Simulation summary

compound; symmetry; case; functional; remark; result
Hf3Si3N8; R3, no. 146; -; PBE0@PBE; -; calculated bandgap energy 4.77 eV
Ba2Mg17Co4; I-42m, no. 121; -; DFT-PBE; -; ΔEf 0.08 eV per atom
SnMgSeTe; P3m1, no. 156; constrained to the PbMgSeTe lattice; DFT-PBE; -; static dielectric constant 12.6
Zn3InGaO6; R3m; +2.4% biaxial strain in the (0001) plane; DFT-PBEsol; -; "E_strained − E_unstrained 10.09 meV per atom; mean in-plane normal stress in the tension-positive convention 5.601 GPa"
Sb2Se3; Pnma, no. 62; +1.5% uniaxial strain parallel to [010]; PBE+D3(BJ); -; "maximum distance from Sb to its first-shell neighbors 3.117 angstrom; average strain perpendicular to the loading direction -0.508 %"
ordered MoSe1.5S0.5; -; 2D slab; Stillinger-Weber (force field); without LO-TO splitting; highest optical phonon frequency at Γ 468 1/cm
Ba2TiSnO6; P4/mmm, no. 123; under biaxial strain of -3% in the (001) plane; SevenNet-l3i5 (machine-learned potential); -; average volume per atom 13.4 Å³/atom
AuCu2AsSe3S; Cm, no. 8; -1.5% uniaxial strain parallel to [001]; PET-OMAD-S (machine-learned potential); -; average volume per atom 21.4 Å³/atom